* Rb₂USCl₅ (I4mm): hybrid DFT (HSE06) largest sphere-integrated U moment magnitude 1.08 μ_B, largest sphere-integrated S moment magnitude 0.10 μ_B
* AuTa₂F₁₂ (P1̄): hybrid DFT (HSE06) largest sphere-integrated Au moment magnitude 0.64 μ_B
* Rb6ZrF12 (R-3): hybrid DFT (HSE06) largest sphere-integrated F moment magnitude 0.34 μ_B
* Fr3NaCd2F9 (P-3m1): hybrid DFT (HSE06) largest sphere-integrated F moment magnitude 0.12 μ_B, largest sphere-integrated Cd moment magnitude 0.10 μ_B